compound, symmetry, case, method, remark, E_surf [J m⁻²]
layered perovskite Sr2RuO4, I4/mmm, "(100) surface, 5.7 Å film", SevenNet-l3i5 (machine-learned potential), -, 0.9
cubic MnNi2Zn(110), Fm-3m, 4.0 Å thin film, CHGNet 0.3.0 (machine-learned potential), -, 1.1
tetragonal Ta2NbGe2(100), P4/mbm, 10.2 Å thin film, vdW-DF2, -, 1.5
rhombohedral Ti2Au2C(10-11), R-3m, 7.9 Å thin film, r2SCAN+SOC, doubtful: it includes the strain energy of another functional's geometry, 1.7
tetragonal MnPd8(110), I4/mmm, 11.6 Å thin film, SevenNet-0 (machine-learned potential), -, 1.1
B19 TiAu(100), Pmma, 18.4 Å thin film, HSE12s, doubtful: it includes the strain energy of another functional's geometry, 1.5
hexagonal La2O3, P-3m1, "(10-11) surface, 8.9 Å film", r2SCAN, -, 1.2
AgIn5, P4/mmm, "(110) surface, 4.6 Å film", SevenNet-l3i5 (machine-learned potential), -, 0.4
tetragonal In2SnSe(110), I-42d, 4.5 Å thin film, r2SCAN, -, 0.3
Cd4HgTe5, I-4m2, "(100) surface, 9.2 Å film", rev-vdW-DF2, doubtful: it includes the strain energy of another functional's geometry, 0.3
Pb2CdSSe2, Imm2, "(010) surface, 8.9 Å film", HSE12s, doubtful: it includes the strain energy of another functional's geometry, 0.2
orthorhombic K2AuCoO4(010), Amm2, 11.1 Å thin film, PBEsol, -, 0.2
orthorhombic InAuZrTe3(010), Cmcm, 22.4 Å thin film, PBEsol, -, 0.2
tetragonal Rh8Sn(001), I4/mmm, 7.7 Å thin film, AM05, doubtful: it includes the strain energy of another functional's geometry, 2.5
In5PAs2Sb2, I-4m2, "(100) surface, 6.6 Å film", r2SCAN, -, 0.6
tetragonal WPt2Ni(100), I4/mmm, 7.6 Å thin film, MACE-MPA-0 (machine-learned potential), -, 2.3
monoclinic IrAsTe(110), P2_1/c, 13.1 Å thin film, PET-MAD-S 1.6 (machine-learned potential), -, 1.4
LaYGa2, P4/mmm, "(110) surface, 5.1 Å film", optB88-vdW, doubtful: it includes the strain energy of another functional's geometry, 1.0
tetragonal Ti5Ru3(110), P4/mmm, 4.3 Å thin film, r2SCAN+SOC, doubtful: it includes the strain energy of another functional's geometry, 2.3
monoclinic Ta2NbW2Mo4(100), C2/m, 6.4 Å thin film, PBEsol, -, 3.6
orthorhombic CsK2Br3(010), Immm, 10.3 Å thin film, r2SCAN, -, 0.1
SrTiIr, P4/nmm, "(100) surface, 6.4 Å film", r2SCAN, -, 1.2
tetragonal SrRuFeGe2(100), I-4m2, 6.1 Å thin film, PET-OMat-S (machine-learned potential), -, 1.2
C54 TiSi2(110), -, 6.2 Å thin film, PBEsol, -, 2.4